At the r2SCAN+rVV10 level, one Se atom on free-standing graphene with a trivacancy (where it lands) shows a wavenumber of the guest's highest vibration in the harmonic approximation (sheet immobilised) of 295 cm^-1, a harmonic frequency of the adsorbate's 2nd highest mode (frozen substrate) of 256 cm^-1 and a fixed-sheet ν̃_harm of the 3rd highest guest mode of 183 cm^-1.

At the r2SCAN+rVV10 level, one F atom on free-standing monolayer h-BN with a 21.8° tilt grain boundary of pentagons and heptagons containing N–N bonds (the relaxed defect's two sides differ, and one is called the upper, at the transition state for passing through) (remark: bonds of the sheet break open) shows a wavenumber of the guest's highest vibration in the harmonic approximation (sheet immobilised) of 942 cm^-1, a harmonic frequency of the adsorbate's 2nd highest mode (frozen substrate) of 415 cm^-1 and a harmonic wavenumber of the guest with the sheet held still, 3rd highest mode, negative if imaginary of -201 cm^-1.

At the r2SCAN+rVV10 level, a single CH4 molecule on freestanding single-layer h-BN with a 13-atom pore of the three rings around one B, its 9 edge atoms each terminated by one H (at the transition state for passing through) shows a harmonic frequency of the guest's 7th highest mode (frozen sheet) of 1316 cm^-1, a harmonic frequency of the guest's 8th highest mode (frozen sheet) of 1314 cm^-1, a harmonic frequency of the guest's 9th highest mode (frozen sheet) of 1309 cm^-1, a harmonic frequency of the guest's 10th highest mode (frozen sheet) of 195 cm^-1, a harmonic frequency of the guest's 11th highest mode (frozen sheet) of 138 cm^-1 and a wavenumber of the imaginary mode along the path with the sheet atoms held in place of 116 cm^-1.

According to r2SCAN+rVV10, one Se atom on free-standing pristine monolayer 1H-MoS2 (at the transition state for passing through) (remark: bonds of the sheet break open; the guest pulls one of the sheet's atoms from its place; within the noise) has a harmonic wavenumber of the guest with the sheet held still, 3rd highest mode, negative if imaginary of -39 cm^-1.